Calculated properties

At the r²SCAN+U level, a (011)-oriented surface of Mn₈Ca₇Si₁₇O₄₈ (space group P1) (remark: perhaps lowered by a distortion) shows a specific surface energy of 1.09 J/m^2.